DFT results

* P-4m2 Si3Ge with 7.5×10²⁰ V atoms/cm³ occupying 6.25% of the Ge positions, ordered alloy, periodic dopants in charge state q = 0, undoped lattice parameters from r2SCAN, w/o SOC: TASK on r2SCAN geometries (remark: not checked against measurements) energy of the conduction valley at 0.33 of the way from Γ to Z relative to the band edge (undoped host) 0.254 eV